DFT results

r²SCAN+rVV10 predicts that the etch step (*O)3Si(OH) + H2O(g) → (*O)2Si(OH)2 + *OH (H2O breaking the Si-O back bond) on hydroxylated low-cristobalite SiO2(101) with 4.9 non-geminal silanols per nm² (1.63 nm² cell) has a Bader charge of the reacting Si atom at the transition state of 3.34 e and a Bader charge of the reacting H atom at the transition state of 0.65 e. r²SCAN+rVV10 predicts that the reaction WF6 → WF5* + F* at a full inhibitor layer of acetic acid (bound by AcOH + NH2* → C2H3O2* + NH3; 4.3 per nm²), less one molecule per cell, on amorphous Si3N4 with surface densities of 4.3 NH2 and 4.3 NH per nm² (1.16 nm² cell) (remark: one patch of a glass that a learned potential made; the slab has a lower form) has a Bader charge of the reacting Si atom at the transition state of 3.21 e, a Bader charge of the reacting N atom at the transition state of -1.68 e, a Bader charge of the reacting W atom at the transition state of 3.36 e and a Bader charge of the reacting F atom at the transition state of -0.81 e.